Calculated properties

Compound & Space group & Functional & Remark & Result \\
\hline
Ti₃Ge₇TcSiF₃₂ & Cm & r2SCAN+rVV10 & the magnetic order is undecided & total magnetic moment per atom 0.11 μB/atom \\
lithium hafnate (Li₂HfO₃) & C2/m & r²SCAN & - & average volume per atom 10.1 Å³ per atom \\